Relaxed structures from a DFT study of a Si vacancy near the interface of Si3N4 on Si(111)

They can include metastable forms and reference structures, such as a clean host or a free molecule. Learned potentials proposed many of the starting structures, and made any amorphous part.

A periodic cell (H50N166Si343, charge -1, net moment 1 μB), relaxed in HSE06:
559
Lattice="11.5491 13.3358 0 -11.5491 13.3358 0 -0.9832 0.6514 26.3475" pbc="T T T"
Si 1.613 3.384 0.499
Si -4.106 6.499 0.465
Si -0.396 6.677 0.472
Si 1.607 16.722 0.495
Si -4.126 19.83 0.451
Si -0.416 20.015 0.475
Si 3.61 6.914 0.56
Si 3.608 20.263 0.575
Si -5.858 10.208 0.719
Si 1.782 10.176 0.656
Si 5.687 10.198 0.708
Si -0.326 13.649 0.726
Si 11.233 13.65 0.731
Si -6.271 16.929 0.696
Si 5.283 16.934 0.709
Si 1.779 23.519 0.659
Si -8.053 13.524 0.76
Si 3.491 13.522 0.772
Si -2.224 10.232 0.932
Si -2.232 23.566 0.93
Si -2.197 3.382 1.002
Si -2.21 16.717 0.999
Si -4.066 13.522 1.15
Si 7.49 13.518 1.146
Si 1.648 5.678 1.204
Si 1.638 19.021 1.187
Si -0.229 8.992 1.27
Si -0.235 22.331 1.265
Si -4.071 8.85 1.397
Si 7.473 8.843 1.393
Si -7.865 9.109 1.467
Si 3.685 9.092 1.452
Si -9.965 12.401 1.501
Si 1.574 12.394 1.491
Si 5.468 12.399 1.543
Si -6.11 19.087 1.534
Si 5.445 19.099 1.528
Si -2.209 5.658 1.608
Si -6.084 12.406 1.564
Si -8.06 15.717 1.577
Si 3.486 15.72 1.57
Si -4.292 15.812 1.622
Si 7.267 15.811 1.609
Si -2.236 18.991 1.606
Si -0.217 2.41 1.731
Si -0.227 15.746 1.718
Si -2.118 12.423 1.798
Si 9.437 12.422 1.797
Si 1.672 5.681 3.699
Si -0.226 9.012 3.725
Si 1.658 19.025 3.668
Si -0.232 22.348 3.719
Si -4.105 8.985 3.8
Si 3.632 9.049 3.816
Si 7.44 8.975 3.797
Si -7.919 9.077 3.836
Si -9.916 12.407 3.882
Si -6.075 12.421 3.912
Si 1.624 12.396 3.864
Si 5.481 12.408 3.885
Si -7.997 15.723 3.93
Si 3.55 15.726 3.915
Si 7.386 15.759 3.947
Si -6.052 19.071 3.91
Si 5.505 19.09 3.891
Si -0.237 2.381 4.046
Si -2.182 5.707 3.956
Si -0.256 15.717 4.029
Si -4.184 15.754 3.969
Si -2.231 19.034 3.959
Si -2.131 12.394 4.082
Si 9.423 12.392 4.079
Si 1.691 7.902 4.548
Si 1.69 21.24 4.531
Si -2.154 7.951 4.628
Si 7.419 11.246 4.598
Si -4.134 11.254 4.612
Si 3.568 11.27 4.611
Si 3.56 17.958 4.634
Si -2.157 21.28 4.624
Si -0.216 4.619 4.711
Si 3.562 4.607 4.683
Si 5.517 7.949 4.687
Si -6.032 7.962 4.683
Si -0.223 11.211 4.688
Si -7.981 11.297 4.669
Si 1.663 14.594 4.746
Si 5.482 14.624 4.708
Si -0.247 17.965 4.659
Si 7.414 17.968 4.714
Si -0.218 24.548 4.687
Si -9.873 14.598 4.791
Si -6.08 14.629 4.763
Si -2.23 14.642 4.761
Si 9.33 14.641 4.753
Si -4.168 17.944 4.786
Si 1.688 7.907 6.944
Si 1.684 21.241 6.92
Si -2.179 7.945 6.991
Si 5.501 7.949 7.041
Si -6.045 7.967 7.035
Si -7.971 11.338 7.031
Si -4.152 11.289 6.989
Si -0.246 11.272 7.029
Si 3.581 11.275 6.956
Si 7.404 11.277 6.973
Si -0.282 17.942 7.027
Si 3.574 17.938 7.021
Si -2.185 21.27 6.987
Si -0.241 24.61 7.027
Si -4.117 4.624 7.055
Si -0.225 4.589 7.099
Si -9.859 14.616 7.149
Si -6.081 14.633 7.129
Si -2.234 14.619 7.111
Si 1.663 14.609 7.093
Si 5.502 14.625 7.058
Si 9.332 14.621 7.1
Si -7.971 17.915 7.089
Si -4.187 17.915 7.158
Si 1.68 10.145 7.722
Si -2.21 10.182 7.719
Si -2.204 23.509 7.709
Si 1.686 23.472 7.702
Si -4.123 6.849 7.795
Si -0.244 6.831 7.77
Si 3.594 6.804 7.827
Si -6.068 10.197 7.812
Si 5.49 10.185 7.8
Si -0.278 13.516 7.847
Si 3.599 13.473 7.798
Si 3.595 20.147 7.799
Si -4.125 20.169 7.802
Si -0.243 20.162 7.757
Si -2.202 3.504 7.866
Si -11.816 13.519 7.853
Si -4.167 13.499 7.894
Si 7.399 13.49 7.864
Si -2.216 16.833 7.888
Si 1.638 16.849 7.852
Si 5.521 16.85 7.859
Si 1.69 3.488 8.004
Si -7.954 13.524 7.991
Si -6.104 16.805 8.069
Si -2.221 10.199 10.043
Si 1.677 10.186 10.045
Si -2.208 23.521 10.031
Si 1.673 23.495 10.012
Si -4.147 6.842 10.145
Si -0.258 6.85 10.111
Si 3.618 13.468 10.132
Si -0.249 20.149 10.105
Si -4.146 20.17 10.143
Si -2.239 3.488 10.233
Si 3.611 6.784 10.197
Si -6.075 10.213 10.172
Si 5.485 10.191 10.164
Si -11.803 13.557 10.221
Si -0.275 13.555 10.218
Si 5.55 16.849 10.247
Si 1.625 16.855 10.23
Si 3.613 20.122 10.168
Si -4.19 13.493 10.29
Si 7.392 13.486 10.258
Si -2.242 16.806 10.262
Si 1.674 3.523 10.435
Si -7.975 13.707 10.375
Si -6.183 16.783 10.555
Si -0.274 9.103 10.72
Si -0.265 22.408 10.705
Si 3.548 9.029 10.838
Si -4.124 9.08 10.839
Si -9.838 12.37 10.809
Si 3.595 15.7 10.833
Si -4.108 22.406 10.832
Si 3.547 22.361 10.828
Si -2.206 5.749 10.87
Si -2.204 12.384 10.892
Si 1.679 12.402 10.874
Si 9.371 12.376 10.876
Si -2.207 19.072 10.869
Si 1.638 5.801 11.035
Si 1.672 19.092 11.008
Si -0.326 2.466 11.115
Si -6.144 12.392 11.107
Si 5.466 12.367 11.108
Si -0.3 15.781 11.126
Si -5.996 19.077 11.133
Si 5.539 19.064 11.104
Si -4.15 15.693 11.199
Si 7.429 15.688 11.161
Si -8.173 15.909 11.889
Si -0.284 9.092 13.007
Si -0.288 22.411 12.992
Si -9.896 12.405 13.122
Si 3.618 15.695 13.132
Si -4.154 22.421 13.147
Si 3.469 22.378 13.142
Si -2.18 5.797 13.19
Si -4.15 9.068 13.156
Si 3.47 9.054 13.151
Si -2.179 12.346 13.214
Si 9.377 12.35 13.198
Si 1.665 12.459 13.21
Si -2.201 19.134 13.188
Si 1.798 5.826 13.402
Si 1.773 19.14 13.397
Si -0.249 2.574 13.522
Si -6.152 12.278 13.524
Si 5.399 12.326 13.544
Si 5.597 19.074 13.55
Si -9.721 14.729 13.614
Si -4.051 15.641 13.646
Si 7.497 15.645 13.637
Si -0.286 15.908 13.56
Si -5.961 19.091 13.552
Si -7.879 17.717 13.837
Si -2.179 8.038 13.874
Si -0.204 11.261 13.891
Si -2.189 21.376 13.869
Si -0.209 24.584 13.872
Si -6.12 8.094 13.996
Si 5.435 8.102 13.999
Si -4.099 11.23 14.019
Si 7.449 11.253 14.007
Si 1.683 14.707 14.03
Si 1.524 8.073 14.076
Si 3.65 17.821 14.088
Si 1.523 21.399 14.065
Si -0.226 5.042 14.196
Si -8.172 11.12 14.156
Si 3.387 11.132 14.163
Si -0.255 18.37 14.199
Si -3.907 4.658 14.331
Si -1.993 14.397 14.308
Si 9.585 14.402 14.289
Si -6.101 14.465 14.347
Si 5.339 14.556 14.337
Si -3.925 17.996 14.334
N -9.355 14.689 15.338
H -3.924 11.04 15.491
H 7.628 11.062 15.478
N -7.949 17.116 15.482
N -1.873 8.216 15.594
N -6.172 8.705 15.617
N 5.413 8.767 15.6
N 0.155 11.228 15.627
N -1.873 21.553 15.588
N 0.136 24.545 15.606
N 1.976 14.789 15.737
N 3.545 17.22 15.693
N -0.538 5.875 15.816
N 1.036 8.442 15.799
N -8.551 10.462 15.81
N 3.003 10.474 15.81
H -9.583 13.797 15.763
H -4.355 15.422 15.804
H 7.11 15.488 15.797
N -0.545 19.207 15.813
N 1.035 21.767 15.787
N -1.682 13.581 15.868
N 9.868 13.586 15.855
N -3.458 4.814 16.028
H -2.178 9.112 15.959
N -6.678 14.496 16.047
N -3.449 18.136 16.025
H -2.168 22.453 15.952
N 4.8 14.574 16.068
Si -8.112 15.513 16.139
H -5.414 8.37 16.204
H 6.201 8.481 16.173
Si -0.421 7.619 16.308
Si 1.335 10.113 16.318
Si 3.363 15.582 16.308
Si -0.423 20.951 16.301
Si 1.323 23.446 16.305
H 1.549 14.125 16.384
Si -1.832 5.019 16.627
Si -7.247 9.583 16.626
Si 4.315 9.604 16.611
Si -1.831 18.345 16.633
Si -0.553 25.744 16.645
H -0.305 3.194 16.654
Si -0.567 12.396 16.668
H -0.291 16.522 16.677
N -1.276 3.399 16.844
N -4.326 15.551 16.813
N 7.169 15.593 16.807
N -1.265 16.729 16.857
Si -7.528 17.672 17.116
Si -2.759 13.362 17.209
Si 8.791 13.363 17.196
Si -4.433 17.253 17.232
N -4.47 12.995 17.281
N 7.064 13.019 17.274
Si 7.112 17.285 17.259
Si 4.038 17.732 17.283
Si -5.554 14.466 17.372
Si 5.963 14.494 17.376
N -5.933 17.884 17.415
H 3.255 7.645 17.462
H -3.363 7.896 17.541
N 5.641 17.957 17.513
H 3.234 20.976 17.516
H -3.357 21.232 17.531
H 2.004 5.458 17.562
H -8 12.416 17.59
H 3.527 12.432 17.586
N -6.314 10.567 17.686
N 5.234 10.584 17.679
N -1.857 11.91 17.681
N -10.814 13.037 17.652
N 0.667 13.057 17.735
N -8.282 16.145 17.738
H 2.006 18.769 17.679
N -1.842 25.257 17.672
N 3.679 8.518 17.759
N 3.669 21.85 17.796
N 2.946 5.472 17.931
H -10.904 14.008 17.918
N 3.277 16.211 17.892
N -0.702 8.162 18.043
N 1.002 10.404 18.021
Si -4.917 11.497 18.044
Si 6.63 11.516 18.041
N 2.945 18.863 18.046
N -0.699 21.496 18.037
N 0.989 23.746 18.01
N -1.976 5.821 18.147
N -1.975 19.155 18.148
H 0.317 13.883 18.211
Si -1.904 2.723 18.277
Si -1.906 16.054 18.285
Si -2.268 7.446 18.392
N -2.142 14.377 18.447
N 9.387 14.387 18.43
Si -2.265 20.782 18.384
N -3.68 10.359 18.539
N 7.869 10.371 18.525
N -8.304 12.151 18.52
N 3.231 12.156 18.515
N -3.371 3.623 18.64
N -3.377 16.956 18.633
Si -9.973 11.936 18.688
Si 1.566 11.934 18.712
H -1.475 5.381 18.91
H -1.489 18.716 18.92
Si 0.096 9.34 19.035
N -6.407 14.762 18.98
N 5.145 14.769 19.018
Si 0.095 22.679 19.031
H 0.159 3.515 19.146
Si -2.291 11.217 19.148
Si -2.286 24.559 19.135
Si -7.075 11.153 19.189
Si 4.467 11.157 19.177
H 0.14 16.874 19.16
Si -7.102 8.384 19.303
Si 4.449 8.382 19.267
Si -7.791 15.885 19.341
N -0.6 2.908 19.419
N -5.411 8.114 19.381
N -0.602 16.244 19.433
N -5.408 21.456 19.358
N -5.641 12.065 19.485
N 5.901 12.066 19.489
H -4.21 14.413 19.532
H 7.337 14.417 19.549
Si 3.779 15.895 19.454
Si 3.086 5.559 19.649
Si -4.191 9.251 19.683
Si -4.189 22.593 19.666
Si 3.088 18.914 19.754
Si -2.853 14.006 19.947
Si 8.701 14.008 19.937
H -9.867 14.939 19.904
H 1.654 15.077 19.927
N -3.064 7.778 19.997
N -1.191 10.154 20.011
N -3.067 21.115 19.983
N -1.195 23.49 20.004
N 3.704 7.108 20.076
Si -3.751 4.177 20.176
N 4.134 9.803 20.249
Si -5.965 13.588 20.154
Si 5.595 13.584 20.172
N -7.482 17.485 20.184
Si -3.76 17.519 20.165
N 3.714 20.465 20.153
N -4.931 5.417 20.304
N 1.194 8.989 20.345
N -7.411 9.813 20.273
N -2.943 12.33 20.324
N 8.606 12.332 20.311
N 4.077 17.499 20.279
N -4.951 18.753 20.259
N 1.194 22.338 20.346
N -10.034 11.963 20.427
N 1.518 11.957 20.446
N -9.094 15.329 20.435
N 1.538 6.087 20.488
Si -4.709 7.016 20.481
N 2.457 15.32 20.5
N 1.537 19.444 20.547
Si -4.713 20.35 20.454
Si 2.218 7.666 20.795
H -2.457 7.882 20.814
Si 2.21 21.027 20.834
H -2.463 21.217 20.804
N -2.259 4.521 20.938
N -2.272 17.867 20.935
Si -1.167 3.158 20.991
Si -1.18 16.503 21.003
N -4.336 9.932 21.219
N 7.216 9.932 21.205
N -7.169 12.945 21.249
N -2.381 15.162 21.154
N 9.182 15.154 21.152
N -4.781 16.582 21.216
N 6.782 16.572 21.232
Si -6.059 17.744 21.178
Si 5.519 17.749 21.23
N 4.382 12.956 21.267
Si 1.372 10.472 21.365
Si 1.364 23.824 21.362
Si -8.776 12.51 21.599
Si 2.78 12.501 21.619
N -4.983 14.003 21.553
N 6.583 13.989 21.571
Si -3.795 11.542 21.714
Si 7.747 11.547 21.702
N 0.34 3.906 21.773
Si -1.324 10.093 21.786
N 0.324 17.256 21.789
Si -1.332 23.434 21.78
Si 0.677 5.566 21.868
Si 0.664 18.913 21.911
Si 3.779 9.632 22.013
Si -7.779 9.654 22.036
Si -3.944 15.308 21.964
Si 7.624 15.297 21.972
N -5.009 20.685 22.128
N -5.011 7.356 22.154
Si -9.464 15.318 22.166
Si 2.092 15.29 22.211
N 2.749 8.234 22.346
N -8.808 10.942 22.33
N 2.754 10.919 22.328
N 2.725 21.604 22.383
Si -2.105 5.035 22.525
N -0.821 6.199 22.515
Si -4.944 8.98 22.548
N 0.162 10.424 22.517
Si -2.118 18.373 22.527
N -0.84 19.543 22.534
Si -4.934 22.307 22.532
N 0.154 23.768 22.515
N -2.416 11.157 22.602
Si -6.054 13.141 22.555
Si 5.5 13.137 22.571
N -2.423 24.502 22.593
N -9.119 13.697 22.727
N -1.927 8.688 22.757
N 2.44 13.671 22.771
N -6.369 18.32 22.837
N -1.935 22.033 22.757
N 5.206 18.319 22.879
H 2.627 5.49 23.05
N 5.089 9.543 23.046
N -5.005 11.9 22.998
N 6.537 11.884 22.997
N -6.465 9.564 23.065
H 2.602 18.824 23.117
N 1.705 5.875 23.243
N -10.926 15.272 23.182
N 0.616 15.261 23.188
N -8.21 16.04 23.221
N -3.473 5.514 23.327
N 3.347 16.025 23.256
N -3.493 18.84 23.322
N 1.683 19.226 23.291
N -1.583 3.62 23.41
Si -5.073 6.111 23.397
N -1.599 16.947 23.404
Si -5.092 19.44 23.371
Si 0.115 3.535 23.485
Si 0.098 16.859 23.488
Si -1.05 7.466 23.649
N -3.741 15.243 23.663
N 7.827 15.244 23.67
Si -1.071 20.812 23.661
Si 1.988 7.53 23.751
Si -2.634 9.912 23.788
Si 1.969 20.884 23.78
Si -2.642 23.26 23.783
N -6.589 13.911 23.992
N 4.977 13.906 24.014
Si -8.253 14.424 23.999
Si 3.31 14.41 24.032
Si -7.153 17.193 23.984
Si 4.409 17.185 24.009
N 0.444 8.197 24.121
N -4.256 9.54 24.077
Si 5.948 10.646 24.058
Si -5.593 10.666 24.069
N 0.42 21.545 24.139
N -4.258 22.865 24.068
Si 0.199 9.931 24.175
Si 0.186 23.282 24.176
Si -2.407 2.673 24.59
Si -5.197 14.865 24.552
Si 6.372 14.863 24.561
Si -2.427 16.005 24.586
N -1.369 10.144 24.907
Si -10.945 15.058 24.89
Si 0.597 15.051 24.898
N -5.951 16.323 24.863
N 5.615 16.318 24.883
N -1.381 23.502 24.905
Si -3.175 5.7 25.01
H 3.912 7.929 24.964
H -9.529 11.189 24.972
H 2.03 11.174 24.973
Si -3.204 19.035 25.004
H 3.892 21.324 24.975
N -1.845 6.867 25.134
N -4.826 19.781 25.144
N -1.876 20.208 25.139
N 0.644 3.497 25.162
N -4.796 6.449 25.163
N 2.962 7.634 25.162
H 4.958 12.242 25.214
H -6.598 12.258 25.221
N 0.633 16.826 25.161
H -5.272 16.994 25.216
H 6.297 16.992 25.225
N 2.956 20.993 25.179
N 1.133 10.817 25.27
H -1.407 11.064 25.326
N -1.194 14.809 25.348
H -8.193 18.887 25.316
H 3.379 18.898 25.324
N 1.125 24.164 25.272
H -1.42 24.425 25.317
N -1.179 1.477 25.353
N 5.067 11.239 25.372
N -6.471 11.259 25.385
N -9.374 14.333 25.367
N 2.168 14.33 25.383
N -7.67 18.023 25.382
N 3.888 18.026 25.396
N -2.993 4.035 25.602
H -3.892 13.332 25.608
H 7.677 13.323 25.611
N -3.015 17.37 25.597
H -3.391 11.264 25.839
H 8.14 11.262 25.839
N -4.492 14.105 25.862
N 7.081 14.099 25.865
